Simulation summary

Calculations on lone Zr in HfO2, 2 nm on 1.6 nm of SiO2 with a dipole of +0.3 V with hybrid DFT (HSE06) yield a binding energy of 0.000 eV.